Calculated properties

1. Ba4CoNbO8 (No. 65): r²SCAN+U shortest Co–O bond length 1.93 angstrom, shortest Nb–O bond length 1.98 angstrom, shortest Ba–O bond length 2.68 angstrom
2. MgZnSnO4 (No. 74): r2SCAN shortest Zn–O bond length 1.98 angstrom, shortest Sn–O bond length 2.03 angstrom, shortest Mg–O bond length 2.08 angstrom